DFT results

rev-vdW-DF2 predicts that Ti in place of one Ni atom 0.7 Å below the Ni-terminated δ-Ni2Si(100) surface (axes b < a < c) (remark: this method missed its lab check on pure metals; a host atom moved far off its site) has a ΔE_seg (this site minus the equivalent site at 3.8 Å depth) of -0.03 eV.
PBEsol on rescaled r²SCAN geometries predicts that brittle cleavage parallel to the (311) crystallographic plane of CaF₂ [Fm3̄m] (fluorite structure, corrugated cleavage with faces interlocking by 0.82 Å, both F-terminated) (remark: not checked against measurements) has a relaxed work of separation W_sep in the 1×1 surface cell (both surfaces combined) of 1.44 J m-2.
PBEsol + Landauer transport predicts that the Σ31 (7-32)[11-2] symmetric tilt grain boundary in CsCl-type IrAl (remark: the same calculation in r2SCAN missed its lab check on pure metals' clean boundaries) has a specific resistance (resistance × area) of 6.98 fΩ m², an average electron reflection coefficient of 69.7 % and a Landauer conductance per unit area of 0.09979 ×10¹⁵ S/m².
r²SCAN+rVV10 gives the reaction HfCp(NMe2)3 → Hf(C5H5)(NMe2)2* + NMe2* (HfCp(NMe2)3 = (cyclopentadienyl)tris(dimethylamido)hafnium) at a full inhibitor layer of butanethiol (bound by BuSH → C4H9* + S* + ½ H2; 2.7 per nm²) on bare W(110) surface (surface cell area 1.48 nm²) (remark: an unconfirmed saddle; the inhibitors move aside, over an unknown barrier) a Bader partial charge on the reacting W atom in the transition-state structure of 0.49 e, a Bader partial charge on the reacting Hf atom in the transition-state structure of 2.28 e and a Bader partial charge on the reacting N atom in the transition-state structure of -1.17 e.